[DFT (r2SCAN)] CaZnPN in P4/nmm, on the lattice of CaNiPN: average nearest-neighbor distance = 1.942 Å, average nearest-neighbor distance at the 4-coordinate Zn site = 2.308 Å
[DFT (r2SCAN)] tetragonal BaZn3Al4 intermetallic in P4/mmm, on the lattice of CaZn3Al4: average nearest-neighbor distance = 2.628 Å, average nearest-neighbor distance at the 16-coordinate Ba site = 3.345 Å
[DFT (r2SCAN)] orthorhombic CuAsS2 in Pnma, on the lattice of CuSbS2: average nearest-neighbor distance = 2.242 Å, average nearest-neighbor distance at the 3-coordinate As site = 2.372 Å
[hybrid DFT (HSE06)] wurtzite GaN, +6.75% shear strain between [1-100] and [11-20]: average nearest-neighbor distance = 1.934 Å, shortest center-to-vertex distance in the N coordination polyhedron = 1.934 Å, distance from N to its farthest first-shell neighbor = 1.960 Å
[DFT (r2SCAN)] tetragonal AuCuIn4 intermetallic in P4/mmm, +1% biaxial strain in the (110) plane, other dimensions held: average nearest-neighbor distance = 2.777 Å, shortest center-to-vertex distance in the Au coordination polyhedron = 2.856 Å, distance from Au to its farthest first-shell neighbor = 2.856 Å
[hybrid DFT (HSE06)] Ti4Ni4In2BiSb in I-4, -1.5% biaxial strain in the (001) plane, other dimensions held: average nearest-neighbor distance = 2.513 Å, shortest center-to-vertex distance in the Ti coordination polyhedron = 2.486 Å, distance from Ti to its farthest first-shell neighbor = 3.032 Å
[DFT (r2SCAN)] tetragonal In2CdGeAs4 in I-42m, on the lattice of CdIn2SiAs4: average nearest-neighbor distance = 2.500 Å, average nearest-neighbor distance at the 4-coordinate Ge site = 2.426 Å
[DFT (r2SCAN)] monoclinic tungsten aluminum gallium sulfide (W2AlGaS8) in Cm, +6.75% shear strain between [010] and [100]: average nearest-neighbor distance = 2.310 Å, shortest center-to-vertex distance in the Ga coordination polyhedron = 2.311 Å, distance from Ga to its farthest first-shell neighbor = 2.558 Å